Within r2SCAN meta-GGA, B3PAsSb [Cm] is found to have a computed energy band gap of 0.82 eV.